With r²SCAN+rVV10, we obtain for interstitial argon (Ar(i)) in ordered Mg0.75Cd0.25Te [P-43m] (ordered alloy) a QTAIM charge of the Ar atom with the defect in the 0 charge state of -0.17 e.